Calculated properties

When Mg3BN3 (P4/mmm) is calculated with r2SCAN, the C33 is 291.5 GPa, the C44 is 27.07 GPa, the polycrystalline Poisson's ratio ν (Hill average) is 0.299, the longitudinal sound velocity v_l (polycrystalline) is 8.540 km s⁻¹, the speed of sound (shear waves, polycrystal) is 4.574 km s⁻¹ and the Debye temperature derived from elastic moduli is 692.1 K.
When InGaYP3 (P63mc) is calculated with GAM, the atomic volume is 26.1 Å³/atom.